1. Ruddlesden-Popper HfSr2O4: r2SCAN magnetic moment 0.00 μB/atom
2. SrBa2O3 in Pnma: HSE06 formation energy -2.60 eV/atom
3. Nb2CaO4 in Pbcm: r2SCAN bulk modulus 167 GPa
4. ScAl in Cmcm: r2SCAN volume 20.1 Å³/atom
5. SnMgCaTe3 in P3m1, (01-13) face: r2SCAN+rVV10 surface energy 0.43 J/m2
6. Re3HfN6 in P6_3/mcm: PBEsol magnetic moment 0.00 μB/atom
7. Cu6SeS2 in Fd-3m: r2SCAN formation energy -0.05 eV/atom
8. TiSiN2 in Pmma: HSE06 theoretical least direct gap 1.30 eV
9. In3Pd2Tm3 in P-62m: r2SCAN shear modulus 37 GPa, Young's modulus 98 GPa
10. Co3As2O6 in Pbam: r2SCAN+U largest atomic moment 2.50 μB, magnetisation 0.00 T, lead of parallel spins over the best other order -18 meV per magnetic atom
11. CrZnF7 in Imma: HSE06 theoretical least direct gap 2.08 eV
12. Zn2BaB3As2N3 in P321: r2SCAN shear modulus 48 GPa, Young's modulus 114 GPa
13. Y2LiNa2B3N6 in Pn-3m: r2SCAN magnetic moment 0.00 μB/atom
14. indium(III) nitride in Pm-3n: G0W0@r2SCAN theoretical band gap by G0W0 0.70 eV [lab value: InN (phase not stated): band gap 0.7 eV (approximate, revised value)]
15. yttrium orthoaluminate in Pnma, (121) face: r2SCAN adsorption energy of whole CH4 in r2SCAN -0.16 eV
16. YOsB2 in Pnma, neutral Y vacancy, Y-rich: r2SCAN formation energy 4.34 eV
17. FeMnAs2 in C2/m: r2SCAN magnetic moment 1.47 μB/atom
18. cryolite-type sodium hexafluoroscandate: HSE06 theoretical least direct gap 9.42 eV
19. In15BeAs15Se in R3m: HSEsol formation energy -0.35 eV/atom
20. AlGa2Nb in I-4m2, (110) face: r2SCAN work function 3.99 eV
21. Mn4Nb2Si5 in Ibam: SCAN volume 13.1 Å³/atom
22. Ta6Sr4O19 in I23: r2SCAN+rVV10 density 6.99 g/cm³, cohesive energy 7.12 eV/atom
23. W5Sc2B7 in Cmcm, (111) face: r2SCAN surface energy 2.84 J/m2
24. KInMo3O8 in P63mc: r2SCAN magnetic moment 0.00 μB/atom